Simulation summary

With SevenNet-l3i5 (machine-learned potential), we obtain for Ti4MoIr3 in P4/mmm a lowest optical phonon at the zone centre (negative if imaginary) of 58.98 cm⁻¹.
With DFT-HSE06, we obtain for rhombohedral aluminium carbide in R-3m, no. 166 (-2.4% strain applied along the [11-20] axis) a calculated band gap of 1.96 eV. Measurements on unstrained Al4C3 (R-3m) find a band gap of 3.0 eV (approximate value).